Compound & Space group & Theory & Electronic DOS in a window of about ±0.2 eV centered on the Fermi energy [states/eV per atom] & Average electron speed at the Fermi level [10⁵ m/s] \\
\hline
tantalum(II) oxide & No. 166 & TPSS & 0.431 & 7.745 \\
germanium(II) telluride & No. 36 & LDA & 0.253 & 4.433 \\